Calculated properties

Hf2ZrSn2Se10 (P-3m1, trigonal), +2% biaxial strain in the (0001) plane
functional: HSE06+D3
strain normal to the (0001) plane: -0.969 %